Mg in place of one Ni atom 0.7 Å below the Si-terminated NiSi2(111) surface, Mg relaxes off the site; RPBE on rescaled rev-vdW-DF2 geometries (remark: the same calculation in rev-vdW-DF2 missed its lab check on pure metals); Mg-for-Ni substitutional energy E_subst (reference states: pure solid Mg, pure ferromagnetic solid Ni): 1.79 eV
S in place of one W atom 1.2 Å below the Si-terminated tetragonal WSi2(112) surface, S relaxes off the site; rev-vdW-DF2 (remark: this method missed its lab check on pure metals; metastable, as the impurity lies over 1 eV lower away from the site); substitution energy of S for W (S referenced to gas-phase H2S minus H2, W to solid W): 2.01 eV; E_segr from a like site at 5.1 Å depth to this site (negative if exothermic): -1.93 eV
Si substituting for one Ta atom in the first layer of the Ta(110) surface; rev-vdW-DF2 (remark: this method missed its lab check on pure metals); E_sub (Si replacing Ta, solid Si and Ta as references): -1.11 eV; E_segr from a like site at 4.6 Å depth to this site (negative if exothermic): -0.57 eV
Si-terminated CoSi2(111) with one Si atom in the surface plane replaced by C; rev-vdW-DF2 (remark: this method missed its lab check on pure metals; the thin clean slab is slightly more stable with its upper planes slid); substitution energy of C for Si (C referenced to gas-phase CH4 minus 2 H2, Si to solid Si): 3.66 eV
Ta in place of one Al atom 5.3 Å below the Al-terminated Al3Ta(110) surface; RPBE on rescaled rev-vdW-DF2 geometries (remark: the same calculation in rev-vdW-DF2 missed its lab check on pure metals); E_sub (Ta replacing Al, solid Ta and Al as references): 1.30 eV
one copper atom replacing silicon 4.2 Å into CsCl-type RuSi from the (110) facet terminated by ruthenium and silicon; BEEF-vdW on rescaled rev-vdW-DF2 geometries (remark: the same calculation in rev-vdW-DF2 missed its lab check on pure metals); E_sub (Cu replacing Si, solid Cu and Si as references): 1.34 eV
Mg in place of one W atom 4.6 Å below the W(100) surface; BEEF-vdW on rescaled rev-vdW-DF2 geometries (remark: the same calculation in rev-vdW-DF2 missed its lab check on pure metals); E_sub (Mg replacing W, solid Mg and W as references): 1.69 eV
Ta substituting for one Cu atom in the first layer of the Cu(110) surface; RPBE on rescaled rev-vdW-DF2 geometries (remark: the same calculation in rev-vdW-DF2 missed its lab check on pure metals); E_sub (Ta replacing Cu, solid Ta and Cu as references): 2.24 eV; E_segr from a like site at 3.7 Å depth to this site (negative if exothermic): 1.06 eV